an O dangling bond (backed by one Si) with Cl in place of the O near the interface of SiO2 on Si(001) (model 3), 5.4 Å into the amorphous SiO2 from interface 1 by HISS (remark: one site in one model; not checked against measurements) => passivation reaction energy (negative if exothermic) exchanging atoms with Cl2 molecules and O2 molecules (Fermi level at mid-gap of Si) -0.55 eV
O dangling bond (backed by one Hf) with Cl in place of the O near the interface of amorphous HfO2 on monolayer WSe2, 1.3 Å into the a-HfO$_{2}$ from interface 1 by HISS (remark: one site in one model; not checked against measurements) => passivation reaction energy (negative if exothermic) exchanging atoms with Cl2 molecules and O2 molecules (Fermi level at mid-gap of monolayer WSe2) -0.65 eV